{"compound": "Pt₄Fe₂MoCu", "space_group": "P4/mmm", "system": "+1.5% biaxial (001) strain at constant perpendicular cell length", "method": "EAM (force field)", "E_strain [meV/atom]": 8.248, "average in-plane stress (tensile positive) [GPa]": 6.300}
{"compound": "Pb4SSe2Te", "space_group": "F222", "system": "+3% biaxial strain in the (110) plane, other dimensions held", "method": "GFN1-xTB (tight binding)", "E_strain [meV/atom]": 32.30, "average in-plane stress (tensile positive) [GPa]": 6.061}
{"compound": "InGa5B2P8", "space_group": "R3m", "system": "-0.8% uniaxial strain along [0001]", "method": "PET-OMAD-S (machine-learned potential)", "E_strain [meV/atom]": 0.610, "uniaxial stress (+ tensile, − compressive) [GPa]": -1.389}
{"compound": "B₄N₂PSb", "space_group": "Cm", "system": "-3% equibiaxial strain in (100)", "method": "rev-vdW-DF2", "remark": "doubtful", "E_strain [meV/atom]": 24.77}
{"compound": "fluorite-type Sn₂Pt", "system": "+1.5% biaxial (111) strain at constant perpendicular cell length", "method": "PET-OMat-S (machine-learned potential)", "E_strain [meV/atom]": 5.764, "average in-plane stress (tensile positive) [GPa]": 2.562}
{"compound": "ordered Cd₀.₆Hg₀.₄S₀.₂Se₀.₈", "space_group": "R3m", "system": "+1% [0001] uniaxial strain", "method": "MS-PBEl", "E_strain [meV/atom]": 0.452, "uniaxial stress (+ tensile, − compressive) [GPa]": 0.616}
{"compound": "PdLa₄O₇", "space_group": "C2/m", "system": "+1% [001] uniaxial strain, lateral dimensions fixed", "method": "DFT-PBEsol", "E_strain [meV/atom]": 0.804, "uniaxial stress (+ tensile, − compressive) [GPa]": 1.794}
{"compound": "Zn₂Rh₃Sb", "space_group": "P3̄m1", "system": "-0.8% [112̄0] uniaxial strain", "method": "PET-MAD-S 1.6 (machine-learned potential)", "E_strain [meV/atom]": 0.414, "uniaxial stress (+ tensile, − compressive) [GPa]": -1.156}
{"compound": "PtZrS₄", "space_group": "P2/m", "system": "+1% [001] uniaxial strain, lateral dimensions fixed", "method": "PET-OMat-S+D3(BJ) (machine-learned potential)", "E_strain [meV/atom]": 0.649, "uniaxial stress (+ tensile, − compressive) [GPa]": 0.990}
{"compound": "Ti4CoCu", "space_group": "P4/mmm", "system": "+1% biaxial strain in the (110) plane", "method": "EAM (force field)", "remark": "doubtful: it relaxed to a cell whose proportions differ from the given one's by over 8%", "E_strain [meV/atom]": 1.983, "average in-plane stress (tensile positive) [GPa]": 1.996}
{"compound": "Al₄In₂PSb₅", "space_group": "Cm", "system": "-3.6% biaxial (001) strain at constant perpendicular cell length", "method": "DFT-HSE06", "remark": "doubtful: two programs disagree under PBEsol", "E_strain [meV/atom]": 35.24}
{"compound": "HfO₂", "space_group": "Pbcn", "system": "+0.75% [001] uniaxial strain", "method": "DFT-r2SCAN", "E_strain [meV/atom]": 0.455, "uniaxial stress (+ tensile, − compressive) [GPa]": 1.755}